DFT results

A neutral vanadium-on-tellurium antisite defect (site 2 of 4) in WMo2VTe8 (Pmm2, No. 25) (24-atom cell, from the pure elements) was studied in SevenNet-0 (machine-learned potential) (remark: doubtful: it includes the strain energy of another functional's geometry), where its formation energy equals 2.62 eV.
A free-standing 2D crystal of Hf3Te2 (I4/mmm, No. 139) (2 layers) was studied in r2SCAN+rVV10, where its cleavage energy equals 0.47 J/m2.